Calculated properties

An O atom (neighbours Ga at 1.85 Å (which has 4 O), In at 2.07 Å (5 O), Zn at 2.07 Å (5 O)) in low-density amorphous InGaZnO4 (5.24 g/cm³) (undefected host, quenched structure no. 2, broadening width 1 eV, energies corrected to reproduce the experimental peak in ZnO) was studied in r2SCAN with a full core hole (remark: not checked against measurements; a learned potential made the glass), where its X-ray absorption cross section at the single peak of the oxygen K edge equals 1.10 Mb.